Simulation summary

When a sheet of CoFCl [P21/m] (2 layers) is calculated with r2SCAN+rVV10, the net magnetization is 1.00 μB per atom.
We ran SCAN+rVV10 on a (010) slab of scandium phosphide Sc$_{3}$P [Pnma] (film 12.4 angstroms in thickness) and found that its average DOS within approximately ±0.2 eV of the Fermi level is 1.098 states/eV per atom.
When the (10-10) surface of SrZnO2 [P3121] (6.5 Å film) is calculated with PBEsol, the ionization potential (IP) is 4.34 eV.
When the strontium gold arsenide SrAuAs [P6$_{3}$/mmc] is calculated with r²SCAN, the lattice parameter along the a axis is 4.489 Å and the c-axis length is 8.522 Å.
We ran r²SCAN on the point defect V$_\text{As}^{0}$ in strontium bismuth arsenide Sr$_{5}$BiAs$_{2}$ [I4/mcm] (cell size N$_{atoms}$ = 32) and found that its mean radial displacement of the defect's first coordination shell (positive outward) is 0.078 Å and its maximum host-atom displacement is 0.113 Å.
We ran PBEsol on the point defect V$_\text{C}^{0}$ (next to 1 Cr and 5 Ta) in tantalum chromium carbide Ta$_{5}$CrC$_{6}$ [P$\bar{1}$] (cell size N$_{atoms}$ = 36) and found that its average DOS within approximately ±0.4 eV of the Fermi level is 0.369 states/eV per atom, its degree of spin polarisation around E$_{F}$ is 8.44 %, its total spin magnetic moment of the cell is 4.614 μ_B and its largest on-site spin moment is 1.703 μ_B.
We ran r²SCAN on ordered Sn$_{0.3}$Ge$_{0.1}$Si$_{0.6}$ [R3m] and found that its lattice parameter along the a axis is 4.103 Å and its c-axis length is 50.45 Å.
We ran r²SCAN on the (11$\bar{2}$0) ordered InP$_{0.75}$Sb$_{0.25}$ surface [R3m] (film 10.7 angstroms in thickness) and found that its ionization potential (IP) is 5.05 eV.